{"compound": "Ru3Al", "space_group": "Immm, #71", "method": "DFT-PBEsol", "formation energy [eV/atom]": -0.11}
{"compound": "TlBiSeTe", "space_group": "R3m", "method": "DFT-PBE", "remark": "doubtful: it includes the strain energy of another functional's geometry", "formation energy [eV/atom]": -0.36}